Calculations on monoclinic Pt3Se8Ti [P2/m] with r2SCAN+rVV10 yield a calculated band gap Eg of 0.0 eV.